Calculated properties

CHC* → C2* + H* on Mo(111) was studied in optB88-vdW//rev-vdW-DF2 (remark: not checked against measurements), where its reaction energy E_rxn, non-interacting separate adsorbates equals -0.32 eV.
the reaction hfac* → CF3C(O)CC(CF3)O* + H* on Rh(211) (hfac: hexafluoroacetylacetonate) was studied in r2SCAN+rVV10//rev-vdW-DF2 (remark: not checked against measurements; the slab's lower magnetic state isn't used), where its reaction energy E_rxn, non-interacting separate adsorbates equals 0.21 eV.